Simulation summary

| Formula | Space group | Method | Remark | E_form [eV per atom] |
|---|---|---|---|---|
| Bi₄P₃Se | Pm, monoclinic | HSE | doubtful: it relaxed to a cell whose proportions differ from the given one's by over 8% | 0.1 |
| TiIr₂ | Fd3̄m, cubic | PET-MAD-S 1.6 (machine-learned potential) | - | -0.5 |
| Y₂FeMoCSi₂ | Cm, monoclinic | GGA-PBEsol | - | -0.7 |
| PtAs | P63/mmc | AM05 | - | -0.3 |
| SmZn5 | P6/mmm | GGA-PBEsol | - | -0.3 |
| FeCo4Pd | P6/mmm | PET-OMat-S (machine-learned potential) | - | 0.1 |
| Zr₃CrSi₄C₈ | P1, triclinic | SevenNet-l3i5 (machine-learned potential) | - | -0.1 |
| Mo₂Co₃Al | Cmmm, orthorhombic | MACE-MPA-0 (machine-learned potential) | - | -0.1 |
| CuAg₃C₄N₄S₄ | P1, triclinic | HSE | doubtful: it includes the strain energy of another functional's geometry | 0.2 |
| MnRuRhGe | F4̄3m, cubic | rMS-RPBEl | doubtful: it includes the strain energy of another functional's geometry | -0.5 |
| YNbSe₄ | C2/c, monoclinic | MACE-MPA-0 (machine-learned potential) | - | -1.1 |
| C₁₃H₁₇Br₂N₅O₂Pt | P1̄, triclinic | rVV10 | - | -0.2 |
| TaIr₆Ni₂ | C2/m, monoclinic | r²SCAN | - | -0.2 |
| Cs2TiF2Br4 | C2/m | GGA-PBEsol | - | -2.2 |
| Sc₂AlSe | R3m, rhombohedral | RPA@r2SCAN | - | -0.9 |
| Y₂ReRu₂ | Immm, orthorhombic | MACE-MPA-0 (machine-learned potential) | - | -0.2 |
| Mg₃HfTi₂Pt₆ | Cmmm, orthorhombic | GGA-PBEsol | - | -0.9 |
| VWFe₄ | F4̄3m, cubic | PET-OMat-S (machine-learned potential) | - | 0.0 |
| Ca4SnGeTe6 | C2/m | SCAN+rVV10 | doubtful: it includes the strain energy of another functional's geometry | -1.2 |
| Cu2Bi2ZrO4Se2 | I4/mmm | r2SCAN+rVV10 | doubtful: it includes the strain energy of another functional's geometry | -1.6 |
| RuRh₂Al₃ | P3̄m1, trigonal | rev-vdW-DF2 | doubtful: it includes the strain energy of another functional's geometry | -1.0 |
| Sn₃C₂ | I4̄m2, tetragonal | OFR2 | doubtful: it includes the strain energy of another functional's geometry | 0.9 |
| MnAu₂Ga | Fm3̄m, cubic | r²SCAN | - | -0.2 |
| K₅CuP₂ | R3̄m, rhombohedral | HSE | - | -0.3 |